DFT results

Crystal	Symmetry	Theory	Result
La$_{2}$Cu$_{2}$Ga	Immm	r²SCAN	enthalpy of formation -0.35 eV atom⁻¹
Nb5W2	I4/mmm	r²SCAN	G 46 GPa; Young's modulus 129 GPa